Task: estimate the r²SCAN linear response result for intermetallic Fe<sub>8</sub>Ga (#148) (transition: Curie).
Answer: mean-field Curie temperature by linear response 2058 K, Curie-Weiss temperature by linear response 2055 K, magnon bandwidth by linear response 754 meV and spin-wave stiffness by linear response 418 meV Å²